Q: What does DFT (r2SCAN) give for NiCuSb$_2$ (P-3m1, No. 164)?
A: The formation energy is -0.13 eV per atom.

Q: What does optB86b-vdW give for RbLiO (P4/nmm, No. 129)?
A: The formation energy is -1.52 eV per atom.

Q: What does r²SCAN+rVV10 give for ThSb$_2$ (P4/nmm, No. 129)?
A: The formation energy is -0.93 eV per atom.

Q: What does r²SCAN+rVV10 give for Cs$_3$ScAs$_2$ (Ibam, No. 72)?
A: The formation energy is -0.87 eV per atom.

Q: What does DFT (r2SCAN) give for MgZr$_2$As$_3$ (Immm, No. 71)?
A: The formation energy is -1.09 eV per atom.

Q: What does DFT (r2SCAN) give for EuCuSF (P4/nmm, No. 129)?
A: The formation energy is -2.26 eV per atom.

Task: estimate the DFT (r2SCAN) result for Hf$_3$Si$_2$N$_6$ (P-3m1, No. 164).
Answer: formation energy -1.47 eV per atom

Q: What does DFT (r2SCAN) give for RbLuMo$_2$O$_8$ (P-3m1, No. 164)?
A: The formation energy is -2.60 eV per atom.